Calculated properties

The lithium-copper pair (Li_i–Cu_Zn) in zincite (zinc(II) oxide) (charge +1, spin 1/2, about C1 symmetry, nucleus: Zn with 4 O at 1.90 to 2.03 Å and 1 Li at 2.42 Å, 3.49 Å from the atom with the most spin) was studied in r²SCAN on HSE06 geometries (remark: the isotropic part lacks core polarization), where its a_iso(⁶⁷Zn) equals -3.18 MHz and its ⁶⁷Zn dipolar hyperfine coupling T (A∥ = a_iso + 2T) equals -0.28 MHz.